Formula	Space group	System	Theory	Remark	Result
HfSiO₄	I4₁/amd	Si(Hf)-V(O) pair, charge -2, atom: Si with 3 O at 1.89 to 2.02 Å, part of the defect	HSE06 ΔSCF on r2SCAN geometries	such values missed their lab check; the frozen core may make Si's shifts 10 to 20% too large	Si 2p binding energy shift with respect to the pristine bulk -1.46 eV
wurtzite GaN	-	Mn(Ga)-V(Ga) pair, charge 0, spin 5/2, about Cs symmetry, nucleus: Ga with 4 N at 1.95 Å, 3.19 Å from the atom with the most spin, mean of 2 alike	HSE06	may be spin-contaminated	⁶⁹Ga quadrupole coupling constant -2.03 MHz; asymmetry parameter η 0.28; local spin population from Voronoi analysis 0.008 electrons; integrated s spin density inside the atomic PAW sphere 0.002 electrons; spin-up minus spin-down p occupation in the atom's PAW sphere 0.004 electrons; atomic d spin population ρd (PAW sphere) 0.002 electrons
amorphous HfO2 with 6.7 OH per nm²	-	surface Hf atom (bonded to 7 O, and to Si of the adsorbate; 3.3 Å below the adsorbate-free surface's top heavy atom) beside intact adsorbed SiH2, coverage 0.84 per nm²	PBEsol ΔSCF on r2SCAN+rVV10 geometries	its lab check passed, but had no case like this; one small patch, and a learned potential made the glass; its calibration, in a metal, may not carry over; at best metastable, as a reacted form is lower; a bond of the surface opens; less sure for a transition metal in a compound	EB(Hf 4f7/2) (adsorbate-free surface E_vac = 0, calibrated to one experimental line) 19.68 eV
Sb₂Te₃	-	antimony recoil atom, tetradymite structure, PKA bonded to 6 Te, 140-atom supercell at 0 K, r2SCAN+rVV10 lattice, recoil about 3° off a bond axis, pointing away from that neighbour, 3° from the nearest bond direction, 127° from the c axis, impact parameter 0.2 Å with the Te atom 3.2 Å ahead, single trajectory at 22.6 eV recoil energy	HSE06 on r2SCAN geometries	not checked against measurements	excess energy of the relaxed damaged cell over the undamaged cell 2.67 eV
α-cristobalite SiO2(101) with 4.9 F per nm²	-	N atom (bonded to 2 H and N) of intact adsorbed N2H4, coverage 0.61 per nm²	r2SCAN ΔSCF on r2SCAN+rVV10 geometries	not checked against measurements	N 1s core-level shift (CLS) from the line of N with bonds to 2 H and to N in gas-phase N₂H₄ 1.25 eV; initial-state contribution to the N 1s core-level shift relative to N bonded to 2 H and N in gas-phase N₂H₄ 2.20 eV; N 1s final-state shift vs. N with 2 H and one N as nearest neighbors in N₂H₄ vapor -0.95 eV
rutile SnO₂	P4₂/mnm	V(Sn) defect, total magnetic moment 1 μB for q = -1 and 2 μB for q = -2, metastable configuration at q = -1	DD-r2SCAN	may be a broken-symmetry spin state; one charge is never the lowest (negative U); such values missed their lab check	Franck–Condon relaxation energy in charge state -1 after a vertical transition from charge state -2 1.15 eV; Huang–Rhys factor in charge state -1, starting from the geometry of charge state -2 32; effective vibrational energy ħΩ of the charge -1 state along the -1/-2 configuration coordinate 30 meV; Franck–Condon relaxation energy in charge state -2 after a vertical transition from charge state -1 1.34 eV; Huang–Rhys factor in charge state -2, starting from the geometry of charge state -1 33; effective vibrational energy ħΩ of the charge -2 state along the -1/-2 configuration coordinate 36 meV
BN	F-43m	Si on B's site next to Si on B's site, charge +1, spin 1/2, about C2v symmetry, nucleus: Si with 4 N at 1.70 to 1.73 Å, part of the defect and with the most spin, mean of 2 alike	HSE06	the isotropic part lacks core polarization	²⁹Si isotropic hf coupling (Axx + Ayy + Azz)/3 -61.3 MHz; axial component b of the ²⁹Si hyperfine tensor (A∥ = a + 2b) -23.6 MHz
Si-I	-	Zn(Si)-Coᵢ pair, charge -1, spin 1, about C3v symmetry, nucleus: Si with 4 Si at 2.34 to 2.37 Å, 4.44 Å from the atom with the most spin, mean of 6 alike	DD-PBE0 on HSE06 geometries	-	local spin population from Voronoi analysis 0.013 electrons
amorphous In-Zn oxide (In:Zn = 1:5)	-	Zn atom (bonded to 4 O; to 5 O without the defect; 3.43 Å from the defect) at an O vacancy holding one H (charge +1; as H on metal; the missing O was bonded to 2 In and 1 Zn; nearest metals Zn at 2.0 Å, In at 2.1 Å, In at 2.5 Å, Zn at 2.8 Å and Zn at 3.2 Å)	HSE06 on r2SCAN geometries	such values missed their lab check; a learned potential made the glass; the sign means little, as η is near 1	nuclear quadrupole coupling constant C_Q of ⁶⁷Zn -16.6 MHz
ZrSi₂	Cmcm	Ir(Zr) defect, Δμi ≤ 0 and vacancy E_f ≥ 0 as the only bounds on the rich limits, no limits from other compounds	PBEsol on r2SCAN geometries	not checked against measurements	solution energy of Ir under Zr-rich conditions, relative to bulk Ir 2.68 eV; solution energy of Ir under Si-rich conditions, relative to bulk Ir 0.40 eV
the aqueous cleavage of the Si-O bond of SiF3-OSi(OH)3 (a cluster model of SiO2) by water	-	6 further explicit waters, in pure water, an alternative to the lowest path found, associative path	ωB97M-V/SMD//B3LYP-D4	this method missed its lab check; rough, as a constrained structure stands in for a saddle	ΔG‡(25 °C, largest rise from reactants or any earlier minimum) 31.7 kJ/mol
Y:Hf₀.₇₅Zr₀.₂₅O₂ in the antipolar Pbca phase, 12.5 cation% Y, with compensating V_O on 3.12% of O sites	-	zero stress, one Hf₂₁Zr₇Y₄O₆₂ special quasirandom structure (SQS)	r2SCAN+rVV10	not checked against measurements	E − E_Pca2_1 -3.2 meV per formula unit